First-principles data

At the RPBE on rescaled rev-vdW-DF2 geometries level, Co in place of one Ta atom 2.2 Å below the Ta(110) surface (remark: the same calculation in rev-vdW-DF2 missed its lab check on pure metals; its moment differs between functionals, so its structure may too) shows a substitution energy relative to bulk Ta and ferromagnetic bulk Co of 0.24 eV.
At the r²SCAN+rVV10 level, SiCl4 adsorbed on the fluorinated wurtzite ZnO(10-10) surface with a surface F density of 11.9 nm⁻² (coverage 0.75 per nm², reacted: split into SiCl3 (on O) and Cl (on Zn), 1 Si-Cl bond opened) (remark: not checked against measurements; the surface is metastable, as it has a lower form; other products may be lower) shows an energy of reactive adsorption from the gas phase, negative for exothermic adsorption of -1.74 eV.